Simulation summary

DFT-HSE06 predicts that the point defect Bi_{Ti} in Ti3AlC (space group R-3m) (1/21 substitution) has a substitution energy of 5.40 eV.